Calculated properties

PET-OMAD-S (machine-learned potential) run on CsCl-type rhodium aluminide (remark: without LO-TO splitting) finished: top optical phonon = 281 cm-1
PET-OMAD-S (machine-learned potential) run on Mg-Pt compound MgPt (#187) (remark: without LO-TO splitting) finished: top optical phonon = 306 cm-1